First-principles data

β-NaFeO2-type zinc germanium dinitride, neutral vacant N site (Va_N)
functional: r²SCAN
change of the net moment by a vacancy: 1 μB

Mn3N4 (space group Pnma)
functional: r²SCAN
shear modulus: 100 GPa
Young's modulus: 257 GPa

Se4TaTi2 (space group C2/m)
functional: r²SCAN
shear modulus: 49 GPa
Young's modulus: 123 GPa

NiRuGa2 (space group P4/mmm), (111) surface
functional: r²SCAN
remark: on (111), next to Ru
barrier to splitting adsorbed H2S in r2SCAN: 0.39 eV
transition-state energy for splitting H2S in r2SCAN: -0.467 eV

monazite-type strontium selenate
functional: HSE06
calculated band gap: 5.95 eV

Lu5Pb3 (space group P63/mcm)
functional: r²SCAN
energy of formation: -0.58 eV per atom

HfPtZn2 (space group Fm-3m)
functional: r²SCAN
energy of formation: -0.52 eV per atom

Y15CrAu16 (space group Fm-3m), (111) surface
functional: PBEsol
surface energy: 1.17 J/m²

V5Cr (space group Cmmm), (010) surface
functional: r²SCAN
adsorption energy of H by r2SCAN: -1.09 eV
adsorption energy of N by r2SCAN: -3.03 eV
adsorption energy of H less that of N by r2SCAN: 1.94 eV

Ga2Mn3O8 (space group C2/m)
functional: r²SCAN
energy of formation: -2.05 eV per atom

Sc6SiS4 (space group C2/m)
functional: r²SCAN
bulk modulus: 87 GPa

Cu2K2Te5 (space group Cmcm)
functional: r2SCAN+rVV10
volume: 29.0 Å³ per atom